Computed values

Task: estimate the LDA on r2SCAN+rVV10 geometries result for a free-standing Hf0.5Zr0.5O2 slab (parent phase: polar orthorhombic Pca21, orientation: (001), cation layers: 6) (polar axis c, Hf and Zr in alternate planes, 1×2 cell, with 2 × (OH⁻ added on the positive face and H⁺ added on the negative face), doped with 1 Ge for Hf per 53 Å² cell, dopants in the outermost cation layer at the polarization's negative face) (remark: the same calculation in r2SCAN+rVV10 missed its lab check; includes a lasting rearrangement of the host).
Answer: segregation energy from the film's middle (negative if favorable) -1.188 eV per Ge

Q: What does LDA on r2SCAN+rVV10 geometries give for a free-standing (-111) film of 6 cation layers cut from monoclinic (P21/c) ZrO2 (bare, doped with 1 Ge for Zr per 44 Å² cell, dopants in the outermost cation layer) (remark: the same calculation in r2SCAN+rVV10 missed its lab check)?
A: The segregation energy from the film's middle (negative if favorable) is -0.504 eV per Ge.